r2SCAN+rVV10 run on ScCe2Tl3S6 (C2/m) finished: conduction-band effective mass = 3.50 m₀
r2SCAN+U run on MnRhTaO6 (P42nm) finished: conduction-band effective mass = 1.60 m₀
r2SCAN run on NASICON-type MgTi4P6O24 finished: conduction-band effective mass = 28.00 m₀
r2SCAN+rVV10 run on AcGaS3 (C2/m) finished: conduction-band effective mass = 0.52 m₀